CaMgIn5 in P4/mmm was studied in r2SCAN, where its ε_2^inter(0.5 eV) equals 162, its ε_2^inter(0.75 eV) equals 86, its ε_2^inter(1 eV) equals 52, its ε_2^inter(1.25 eV) equals 31, its ε_2^inter(1.5 eV) equals 23 and its ε_2^inter(2 eV) equals 14. La3ScS6 in Pnnm was studied in r2SCAN + SOC, where its SOC-induced valence-band spin splitting equals 0.00 meV, its α (VB spin splitting) equals 0.00 eV Å, its conduction-band spin splitting Δ_c equals 0.00 meV and its spin-splitting parameter α of the conduction band equals 0.00 eV Å. Within r2SCAN, YMgAu2 in P4/mmm is found to have an ε_2^inter(3 eV) of 7.3 and an ε_2^inter(5 eV) of 7.9. Hf3Pt2CuZn3 in P-62m was studied in r2SCAN, where its magnitude of C_Q(Cu) equals 11.5 MHz, its maximum copper nuclear quadrupole resonance (NQR) frequency equals 5.75 MHz, its principal EFG component V_zz at the Zn site equals -2.63 ×10²¹ V/m², its Zn quadrupolar asymmetry parameter η_Q equals 0.65, its magnitude of C_Q(Zn) equals 7.77 MHz and its maximum zinc nuclear quadrupole resonance (NQR) frequency equals 2.18 MHz.